DFT results

| Formula | Space group | Functional | Result |
|---|---|---|---|
| tetragonal FeIr5 | P4/mmm | DFT (r2SCAN) | mean Fe Bader volume 9.5 Å^3; mean Ir Bader volume 14.7 Å^3 |
| Y2NiIr | P21/m | DFT (r2SCAN) | mean Y Bader volume 15.9 Å^3; mean Ni Bader volume 21.5 Å^3; mean Ir Bader volume 29.9 Å^3 |
| orthorhombic CsTlCu2I4 | I222 | r2SCAN+rVV10 | mean Cs Bader volume 36.5 Å^3; mean Tl Bader volume 34.4 Å^3; mean Cu Bader volume 19.9 Å^3; mean I Bader volume 48.0 Å^3 |
| orthorhombic NaFeO2 | Pna21 | r2SCAN+U | mean Na Bader volume 8.9 Å^3; mean Fe Bader volume 10.0 Å^3; mean O Bader volume 17.7 Å^3 |
| cubic La3Cu3Bi4 | I-43d | r2SCAN+rVV10 | mean La Bader volume 22.8 Å^3; mean Cu Bader volume 17.1 Å^3; mean Bi Bader volume 33.0 Å^3 |
| hexagonal TmNiAl | P-62m | DFT (r2SCAN) | mean Tm Bader volume 15.4 Å^3; mean Ni Bader volume 22.8 Å^3; mean Al Bader volume 13.6 Å^3 |
| monoclinic NiRhB | C2/m | DFT (r2SCAN) | mean Ni Bader volume 9.9 Å^3; mean Rh Bader volume 13.5 Å^3; mean B Bader volume 6.5 Å^3 |
| monoclinic V2Ni8Ge | C2/m | DFT (r2SCAN) | mean V Bader volume 9.2 Å^3; mean Ni Bader volume 11.3 Å^3; mean Ge Bader volume 12.9 Å^3 |
| LiAl2Br8 | C2/m | r2SCAN+rVV10 | mean Li Bader volume 3.9 Å^3; mean Al Bader volume 5.3 Å^3; mean Br Bader volume 38.9 Å^3 |
| triclinic Rb4PdP2S8 | P-1 | r2SCAN+rVV10 | mean Rb Bader volume 27.9 Å^3; mean Pd Bader volume 19.8 Å^3; mean P Bader volume 10.2 Å^3; mean S Bader volume 32.2 Å^3 |
| CrCoAs2 | Pmn21 | DFT (r2SCAN) | mean Cr Bader volume 10.4 Å^3; mean Co Bader volume 11.4 Å^3; mean As Bader volume 19.3 Å^3 |
| trigonal CsPtIO6 | P312 | DFT (r2SCAN) | mean Cs Bader volume 37.0 Å^3; mean Pt Bader volume 12.9 Å^3; mean I Bader volume 9.1 Å^3; mean O Bader volume 15.1 Å^3 |
| orthorhombic YSn5 | Pmmn | DFT (r2SCAN) | mean Y Bader volume 17.5 Å^3; mean Sn Bader volume 28.1 Å^3 |
| monoclinic Mn6Cr9O20 | Cm | r2SCAN+U | mean Mn Bader volume 11.2 Å^3; mean Cr Bader volume 7.7 Å^3; mean O Bader volume 12.1 Å^3 |
| monoclinic PaVO5 | C2/c | DFT (r2SCAN) | mean Pa Bader volume 16.2 Å^3; mean V Bader volume 7.7 Å^3; mean O Bader volume 18.9 Å^3 |
| LiCr2F6 | Pc | r2SCAN+U | mean Li Bader volume 3.1 Å^3; mean Cr Bader volume 8.9 Å^3; mean F Bader volume 13.5 Å^3 |
| Ag2Au8Al3 | Cmmm | DFT (r2SCAN) | mean Ag Bader volume 18.8 Å^3; mean Au Bader volume 23.4 Å^3; mean Al Bader volume 5.8 Å^3 |
| rhombohedral KDyO2 | R-3m | DFT (r2SCAN) | mean K Bader volume 18.5 Å^3; mean Dy Bader volume 13.8 Å^3; mean O Bader volume 15.8 Å^3 |
| rhombohedral Hf3NbC4 | R-3m | DFT (r2SCAN) | mean Hf Bader volume 11.0 Å^3; mean Nb Bader volume 11.2 Å^3; mean C Bader volume 13.3 Å^3 |
| Fe4Te3Se | Imm2 | r2SCAN+rVV10 | mean Fe Bader volume 13.4 Å^3; mean Te Bader volume 36.0 Å^3; mean Se Bader volume 29.7 Å^3 |
| Ba2TaNbO6 | Fm-3m | DFT (r2SCAN) | mean Ba Bader volume 21.3 Å^3; mean Ta Bader volume 9.7 Å^3; mean Nb Bader volume 10.4 Å^3; mean O Bader volume 12.5 Å^3 |
| monoclinic CsRb2CrCl6 | P21/c | r2SCAN+U+rVV10 | mean Cs Bader volume 38.1 Å^3; mean Rb Bader volume 28.7 Å^3; mean Cr Bader volume 9.2 Å^3; mean Cl Bader volume 33.6 Å^3 |
| triclinic Ni3AlGe | P-1 | DFT (r2SCAN) | mean Ni Bader volume 13.0 Å^3; mean Al Bader volume 5.8 Å^3; mean Ge Bader volume 13.7 Å^3 |
| monoclinic HfZrTiNi2Pd2As4 | Pm | DFT (r2SCAN) | mean Hf Bader volume 13.8 Å^3; mean Zr Bader volume 13.6 Å^3; mean Ti Bader volume 10.3 Å^3; mean Ni Bader volume 13.2 Å^3; mean Pd Bader volume 17.6 Å^3; mean As Bader volume 20.4 Å^3 |
| orthorhombic VW2Mo3 | Cmmm | DFT (r2SCAN) | mean V Bader volume 10.4 Å^3; mean W Bader volume 17.3 Å^3; mean Mo Bader volume 15.6 Å^3 |
| orthorhombic YRh4Si2 | Pnma | DFT (r2SCAN) | mean Y Bader volume 12.9 Å^3; mean Rh Bader volume 17.2 Å^3; mean Si Bader volume 10.8 Å^3 |
| 1T-NbTe2 | P-3m1 | r2SCAN+rVV10 | mean Nb Bader volume 15.5 Å^3; mean Te Bader volume 33.0 Å^3 |
| La2AgZn4Ga3 | P-4m2 | DFT (r2SCAN) | mean La Bader volume 23.1 Å^3; mean Ag Bader volume 21.6 Å^3; mean Zn Bader volume 17.4 Å^3; mean Ga Bader volume 20.3 Å^3 |
| BaWO4-II | - | DFT (r2SCAN) | mean Ba Bader volume 23.6 Å^3; mean W Bader volume 9.2 Å^3; mean O Bader volume 14.1 Å^3 |
| monoclinic Cs3Sr2NpSe6 | C2/m | r2SCAN+rVV10 | mean Cs Bader volume 38.7 Å^3; mean Sr Bader volume 19.9 Å^3; mean Np Bader volume 19.8 Å^3; mean Se Bader volume 40.2 Å^3 |
| monoclinic TiTa6Mo2 | C2/m | DFT (r2SCAN) | mean Ti Bader volume 11.2 Å^3; mean Ta Bader volume 17.8 Å^3; mean Mo Bader volume 19.2 Å^3 |
| tetragonal LaSc2Ag2 | P4/mbm | DFT (r2SCAN) | mean La Bader volume 29.8 Å^3; mean Sc Bader volume 14.6 Å^3; mean Ag Bader volume 30.5 Å^3 |